Simulation summary

At the HSE06 hybrid DFT level, Ba₂CuO₂Br (#59) shows a theoretical Eg (direct) of 3.80 eV.